DFT results

AlNbC2 (No. 156) by PET-OMat-S (machine-learned potential) (remark: doubtful) => shear modulus (Hill average) 88.37 GPa, Young's modulus (Hill average) 230.4 GPa, elastic constant C11 313.6 GPa, elastic constant C12 195.7 GPa, elastic constant C13 96.10 GPa, elastic constant C33 357.9 GPa
TiTa2NbC4 (No. 119) by PET-OMAD-S (machine-learned potential) => shear modulus (Hill average) 159.0 GPa, Young's modulus (Hill average) 401.3 GPa, elastic constant C11 607.5 GPa, elastic constant C12 121.4 GPa, elastic constant C13 119.4 GPa, elastic constant C33 595.5 GPa
β-HgS (F-43m), at 3 GPa by PBEsol => shear modulus (Hill average) 13.06 GPa, Young's modulus (Hill average) 37.02 GPa, elastic constant C11 83.18 GPa, elastic constant C12 70.11 GPa, elastic constant C44 20.70 GPa, Poisson's ratio (Hill average) 0.417; vs measured: HgS (cubic, F-43m) at ambient pressure: C44 = 26.4 GPa; HgS (β, F-43m) at ambient pressure: C11 = 81.3 GPa (300 K), C12 = 62.2 GPa (300 K)
zinc-blende SiGe (F-43m) by PBEsol => shear modulus (Hill average) 57.37 GPa, Young's modulus (Hill average) 139.4 GPa, highest zone-centre vibration of the computed cell 407.2 cm⁻¹, energy of mixing from Ge and Si in the Fd-3m structure 16.93 meV/atom, Poisson's ratio (Hill average) 0.215, longitudinal speed of sound in a polycrystal 6.334 km/s